Computed values

| Formula | Space group | System | Theory | Poisson's ratio (Hill average) | Longitudinal speed of sound in a polycrystal [km/s] | Transverse speed of sound in a polycrystal [km/s] | Elastic Debye temperature [K] |
|---|---|---|---|---|---|---|---|
| VNiSb | P6_3/mmc, #194 | - | PBEsol | 0.339 | 5.259 | 2.597 | 356.1 |
| TaNi2 | Fd-3m, #227 | - | HSE06 | 0.368 | 5.054 | 2.309 | 333.0 |
| BaCaCu4O6 | P2_1/m, #11 | at the lattice parameters of CaPbCu4O6 | r²SCAN | 0.398 | 3.937 | 1.619 | 230.9 |
| ZnTiCl6 | Fm-3m | - | vdW-DF | 0.337 | 4.769 | 2.366 | 255.0 |